## an O vacancy holding one H in amorphous In-Si-Zn oxide (In:Si:Zn = 3:1:2)
HISS results
remark: a learned potential made the glass; not checked against measurements; some of its traps are shallow in r2SCAN, and may ionise in a larger cell; at some sites another trap is over 1 eV lower
standard deviation over sites of the transition level (+1/-1): 0.23 eV
standard deviation over sites of the transition level (+1/-1, after any downhill hop at each charge): 0.19 eV

## ferroelectric orthorhombic (Pca2_1) Hf0.5Zr0.5O2(111) sandwiched between short-circuited Ir(111) electrodes, 6 cation planes thick, ordered alloy, fcc Ir strained to fit the film, abrupt single-domain model, polarization counted from cubic fluorite, with 1/2 O removed for each outermost cation at its top interface, polarized toward the top interface
PBEsol on r²SCAN+rVV10 geometries results
remark: not checked against measurements
shift of the top interface's electron barrier from the stoichiometric interface's: -0.28 eV

## polar orthorhombic (Pca21) HfO2 with Y on 3.12% of the cation sites and H on 1.56% of the anion sites, stress-free, Hf31YO63H SQS supercell, one configuration
HSE06 results
remark: not checked against measurements
mean optical permittivity: 4.41

## adsorbate-free Pd (111) facet, N atom (bonded to 2 C, and to Pd of the surface) of intact adsorbed pyridine, surface coverage 0.95 nm⁻²
RPBE ΔSCF on r²SCAN+rVV10 geometries results
remark: its lab check passed, but had no case like this
core-level N 1s binding energy (from the Fermi level, calibrated to one measured line): 397.86 eV

## clean (001) surface of anatase TiO2 with 7.0 O nm⁻² exchanged for Cl at a ratio of 2 Cl per O, in-plane supercell area: 1.28 nm2
r²SCAN+rVV10 results
remark: a rebuilt layer, which a real surface needn't reach; from a provisional projection; the starting surface has a lower form
mean Cl-Ti ICOHP (added Cl bonded to 1 Ti): -4.89 eV
mean Cl-Ti bond order ICOBI (added Cl bonded to 1 Ti): 1.04

## ordered Ga0.875Al0.125As in F-43m, #216, calcium at the aluminum position, ordered alloy
r²SCAN results
Bader charge of the Ca atom (defect charge 0): 1.40 e
Bader charge of the Ca atom (defect charge -1): 1.38 e

## 4H-SiC, magnesium–boron complex (Mg_Si–B_Si), 4H polytype, charge +1, spin 1, on the quasi-cubic site of Si and the quasi-cubic site of Si, about C1 symmetry, nucleus: C with 3 Si at 1.85 to 1.87 Å and 1 Mg at 2.21 Å, 3.36 Å from the atom with the most spin
DD-PBE0 on HSE06 geometries results
isotropic ¹³C hyperfine coupling a: 20.3 MHz
axial ¹³C hyperfine coupling b (A∥ = a + 2b): 16.2 MHz
net spin on the atom (in its Voronoi cell): 0.349 electrons

## ferroelectric orthorhombic (Pca2_1) Hf0.5Zr0.5O2(111) sandwiched between short-circuited Pt(111) electrodes, 6 cation planes thick, ordered alloy, fcc Pt strained to fit the film, abrupt single-domain model, polarization counted from cubic fluorite, with 1/2 H added for each outermost cation at its top interface, polarized away from the top interface, planes counted from the interface that the polarization points away from
r²SCAN+rVV10 results
remark: not checked against measurements
density of states at the Fermi level in cation plane 1: 0.024 per eV per cation
density of states at the Fermi level in cation plane 2: 0.0014 per eV per cation
density of states at the Fermi level in cation plane 3: 8.6e-05 per eV per cation
density of states at the Fermi level in cation plane 4: 0.00017 per eV per cation
density of states at the Fermi level in cation plane 5: 0.0028 per eV per cation
density of states at the Fermi level in cation plane 6: 0.039 per eV per cation

## Hf0.5Zr0.5O2 (polar orthorhombic Pca2₁) doped with Gd on 12.5% of the cation sublattice and charge-balanced by vacancies on 3.12% of O sites, ε = 0% (biaxial), (001) film, Hf14Zr14Gd4O62 SQS supercell, uniform P reversal, oxygen moving across the cation planes via a Pbcm structure
r²SCAN+rVV10 results
mean travel of the anions relative to the cations: 0.768 Å
effective charge of an anion over its travel: -2.01 e

## beta-Ga2O3, rhenium at the gallium position, charge +1, spin 3/2, on the Ga site with 6 O at a mean 2.00 Å, about Cs symmetry, nucleus: Ga with 4 O at 1.83 to 1.86 Å, 3.39 Å from the atom with the most spin, mean of 2 alike
r²SCAN on HSE06 geometries results
quadrupole coupling eQVzz/h of ⁶⁹Ga: 16.5 MHz
net spin on the atom (in its Voronoi cell): 0.008 electrons

## zinc blende Al0.75Sc0.25N with compensating cation and N vacancies on 2.08% and 2.08% of their respective sites, stress-free, Al35Sc12N47 SQS supercell, one configuration
HSE06 on r²SCAN+rVV10 geometries results
remark: not checked against measurements
energy relative to the wurtzite phase: 131.3 meV per formula unit

## polar orthorhombic (Pca21) Hf0.5Zr0.5O2 with Sc on 3.12% of the cation sites and F on 1.56% of the anion sites, fully relaxed (zero stress), one Zr16Hf15ScO63F SQS realization, single ferroelectric domain, Voigt axes 1 ∥ long lattice vector and 3 ∥ P counted from fluorite
r²SCAN+rVV10 results
remark: not checked against measurements
piezoelectric constant e33: -1.46 C/m²
piezoelectric constant e31: -1.57 C/m²
piezoelectric constant e32: -1.62 C/m²
piezoelectric constant e15: -0.25 C/m²
piezoelectric constant e24: 0.65 C/m²

## greenockite (CdS), palladium at the cadmium position
r²SCAN+rVV10 with HSE06 band edges results
remark: less sure for a partly filled d or f shell
transition level above valence band (+1/0): 0.69 eV
transition level below conduction band (+1/0): 1.53 eV
transition level above valence band (0/-1): 1.60 eV
transition level below conduction band (0/-1): 0.62 eV

## bulk BaF2 in Fm-3m, etch reaction BaF2(s) + 2 CH3OH(g) → Ba(OCH3)2(g) + 2 HF(g)
ωB97M-V//r²SCAN+rVV10 results
remark: only r2SCAN+rVV10 has a lab check's verdict
overall reaction energy per atom removed: 5.65 eV

## In-Ga-O in the amorphous phase (In:Ga at. ratio 1:2), In atom (neighbours O at 2.07, 2.15, 2.23 and 2.27 Å; nearest metal Ga at 3.15 Å; 5.0 Å from the defect) at an O vacancy holding one H (charge 0; as H on metal; the missing O was bonded to 3 Ga; nearest metals Ga at 1.6 Å, Ga at 2.2 Å, Ga at 2.6 Å, Ga at 2.8 Å and Ga at 3.1 Å)
LAK on r²SCAN geometries results
remark: a learned potential made the glass; this form is never the stable one in HSE06
net s spin on the atom (in its PAW sphere): 0.062 electrons
net p spin on the atom (in its PAW sphere): 0.044 electrons
net d spin on the atom (in its PAW sphere): 0.007 electrons

## gaseous RuMeCl2, name: dichloro(methyl)ruthenium
G0W0@ωB97X-D3(BJ)//ωB97X-D3(BJ) results
remark: not checked against measurements
binding energy of occupied level 13 (counted from the highest, with levels of like energy grouped): 13.6 eV
binding energy of occupied level 14 (counted from the highest, with levels of like energy grouped): 13.8 eV
binding energy of occupied level 15 (counted from the highest, with levels of like energy grouped): 14.6 eV
binding energy of occupied level 16 (counted from the highest, with levels of like energy grouped): 15.1 eV
binding energy of occupied level 17 (counted from the highest, with levels of like energy grouped): 15.1 eV
binding energy of occupied level 18 (counted from the highest, with levels of like energy grouped): 15.3 eV

## clean monoclinic HfO2(001) surface, surface Hf atom (bonded to 5 O, and to O of the adsorbate; 1.1 Å below the adsorbate-free surface's top heavy atom; one of 2 alike) beside intact adsorbed RuO4, surface coverage 0.95 nm⁻²
r²SCAN+rVV10 results
remark: the surface is metastable, as it has a lower form; a bond of the surface opens
shortest bond length Hf-O: 1.95 Å
longest bond length Hf-O: 2.31 Å
bond length Hf-O (to the adsorbate): 2.20 Å

## otherwise Cl-covered Ge(001)-2×1, band of the Ge-Si stretch of SiH3 bonded to Ge (one mode per cell) at the reacting site after the step SiH4(g) → SiH3* + H* (at the two atoms of one dimer (bare Ge and bare Ge)), 2.6 nm² cell
rev-vdW-DF2 results
remark: not checked against measurements; the product may have lower forms
infrared intensity (per cell, field normal to the surface): 0.2 km/mol

## initially unpassivated GaAs(110) with chlorine adsorbed to an areal density of 3.0 atoms/nm², reaction Cl(g) → Cl(surface), in-plane supercell area: 1.35 nm2
RPBE//r²SCAN+rVV10 results
remark: r2SCAN+rVV10 missed its lab check on metals; a rebuilt layer, which a real surface needn't reach
mean reaction energy (from zero up to this coverage): -2.86 eV

## Os2Al3 in I4/mmm, #139, unsupported nanowire of diameter 1.06 nm with its axis along [100], made, periodic Al12Os8 cell of 20 atoms, current parallel to the wire, at 300 K
r²SCAN results
remark: not checked against measurements; magnetic here, unlike the bulk, perhaps spuriously; functionals differ widely on its moments
ballistic conductance: 7.85 G₀
ballistic conductance per cross-sectional area: 0.692 ×10¹⁵ S/m²
ratio to the bulk's ballistic conductance per area: 1.29
ratio to the bulk's conductivity (at the same constant relaxation time): 0.900
share of the ballistic conductance in the majority spin channel: 55 %

## zinc-blende GaP, hydrogen–tellurium complex (H_i–Te_P), charge +1, spin 1/2, about Cs symmetry, nucleus: Ga with 3 P at 2.32 to 2.36 Å, 1 H at 2.61 Å and 1 Te at 2.66 Å, 3.69 Å from the atom with the most spin
r²SCAN on HSE06 geometries results
remark: this charge is never the stable one
net spin on the atom (in its Voronoi cell): 0.042 electrons

## polar orthorhombic (Pca21) Hf0.5Zr0.5O2 with Sn on 6.25% of the cation sites, (111) film at 0% biaxial strain, one quasi-random Hf15Zr15Sn2O64 cell, uniform polarization reversal through the tetragonal structure
PBEsol results
remark: not checked against measurements
switching barrier: 54.4 meV per formula unit
energy of the reversed state relative to the start, with the dopants left in place: 1.0 meV per formula unit
spontaneous polarization (half the charge switched along c): 52.8 μC/cm²

## the reaction Sc(Me-amd)Cp2* → Sc(Me-amd)(Cp)* + (Cp)* on Al/Sc-terminated Al3Sc(111) precovered with 10.3 Sc per nm², 2.03 nm² cell, Me-amd: N,N'-dimethylacetamidinate
harmonic transition-state theory on r²SCAN+rVV10//rev-vdW-DF2 results
remark: the same calculation in rev-vdW-DF2 missed its lab check on clean surfaces' barriers; may include the slab's own magnetism; the program warned about an electronic state; an adsorbate's ring lies on the surface, and has nearly left its metal; an adsorbed state may be short-lived; it may split as it lands; the path may rise further; only an estimate, as no saddle converged; may be too fast, as any rise to the separated fragments isn't counted
log10 of the forward rate constant in s⁻¹ (200 °C): 12.6
log10 of the forward rate constant in s⁻¹ (300 °C): 12.6
log10 of the forward rate constant in s⁻¹ (400 °C): 12.6

## Nb in Im-3m, Rh migration by the vacancy mechanism, on Nb's site, paired with a vacancy of Nb
r²SCAN results
Bader charge of Rh (in the lowest state): -1.60 e
magnetic moment of Rh (in the lowest state): 0 μB
relaxation volume (in the lowest state): -13.3 Å³
shortest Rh-Nb distance (in the lowest state): 2.81 Å